Simulation summary

When a 2D slab of HfTiSiGeTe₈ is calculated with GGA-PBE (remark: doubtful), the VBM depth below vacuum is 4.66 eV.

When the (010) facet of Cd₃S₂Se (Imm2, orthorhombic) (film thickness 18.8 Å) is calculated with optB86b-vdW, the VBM depth below vacuum is 5.90 eV.

When a 2D slab of BiSbSeTe₂ (R3m, rhombohedral) (3-layer) is calculated with optB86b-vdW (remark: doubtful), the VBM depth below vacuum is 4.92 eV.

We ran r²SCAN on the (010) facet of ordered Sn₀.₅Ge₀.₅O₂ (Pmn2₁, orthorhombic) (film thickness 9.3 Å) and found that its VBM depth below vacuum is 8.56 eV.

When the (001) surface of β-TaNO (P21/c) (10.3 Å film) is calculated with HSE06@PBE, the VBM depth below vacuum is 7.66 eV.

We ran HSE06 on the (112̄0) facet of CdHgSTe (P3m1, trigonal) (film thickness 4.4 Å) and found that its VBM depth below vacuum is 6.09 eV.

We ran r²SCAN on the (112̄0) facet of InGa₂AlSb₄ (R3m, rhombohedral) (film thickness 8.8 Å) and found that its VBM depth below vacuum is 4.86 eV.

We ran GGA-PBEsol on the (112̄0) facet of ordered Cd₀.₅Hg₀.₅Te (P3m1, trigonal) (film thickness 6.9 Å) and found that its VBM depth below vacuum is 5.32 eV.

We ran GGA-PBEsol on the (11-20) surface of GaAlNP (R3m) (5.3 Å film) and found that its VBM depth below vacuum is 5.31 eV.

When a 2D slab of CeZrO₂S₂ (R3m, rhombohedral) (1 monolayer) is calculated with PBE+D3(BJ) (remark: doubtful), the VBM depth below vacuum is 6.88 eV.

When a 2D slab of ordered MoS₁.₅Se₀.₅ (C2/m, monoclinic) (2-layer) is calculated with r²SCAN, the VBM depth below vacuum is 5.84 eV.

We ran GGA-PBEsol on the (11-20) surface of SnSi5 (P3m1) (7.9 Å film, hydrogen-capped) and found that its VBM depth below vacuum is 4.66 eV.